Calculated properties

Formula	Symmetry	Functional	Band gap by HSE06 [eV]	experiment
LaMn$_{3}$O$_{12}$V$_{4}$	Im-3	HSE06	1.55	-
BaMn$_{3}$O$_{4}$	I-42m	HSE06	2.03	-
FeMn$_{2}$O$_{6}$	P2	HSE06	1.79	-
AlRhS3	R3c	HSE06	1.62	-
Cl$_{12}$Co$_{3}$Fe$_{2}$	P-31m	HSE06	2.47	-
EuF$_{3}$HMg	Cmc2$_{1}$	HSE06	3.63	-
manganese(III) fluoride	C2/c	HSE06	1.83	-
alpha-manganese selenide	Fm-3m	HSE06	2.31	band gap 2.5 eV (NaCl type)